[SCAN] MgTiO3 (space group P4mm), at 10 GPa: theoretical E_g = 3.14 eV; vs measured: MgTiO3 (geikielite, R-3) at ambient pressure: band gap 3.7 eV
[HSE06@PBE] ordered LiAl0.25Ga0.75O2 (space group P1), -1.2% biaxial strain in the (001) plane: theoretical minimum direct band gap = 5.483 eV
[PBEsol0] ordered LiTa0.5Nb0.5O3 (space group R3), at 6 GPa: theoretical minimum direct band gap = 5.918 eV
[PBE+D3(BJ)] BiVSe4 (space group P-6m2): average volume per atom = 23.0 Å3/atom
[PBE+D3(BJ)] HfTiPtSe6 (space group P3m1): lattice parameter along the a axis = 3.659 angstrom, c = 16.97 angstrom, crystallographic density D_x = 7.555 g cm⁻³, ⟨d_NN⟩ = 2.578 angstrom
[PBEsol] LiCuS (space group F-43m), at 12 GPa: minimum optical phonon frequency ω_min at the Γ point (imaginary modes negative) = 234.6 1/cm, average electronic part of the relative permittivity = 7.386
[r2SCAN] CdMn3Te4 (space group P-3m1), at 6 GPa: net spin moment = 0.62 μB per atom
[PBE] PbTi2HfO6 (space group P4/mmm) (remark: doubtful: it includes the strain energy of another functional's geometry): enthalpy of formation = -2.33 eV atom⁻¹